Within RPA@r2SCAN, WNbZr2N4 [C2/m] is found to have an E_f of -1.16 eV atom⁻¹.
Within HSE06 hybrid DFT, Al5GaP5As [P3m1] is found to have an E_f of -0.67 eV atom⁻¹.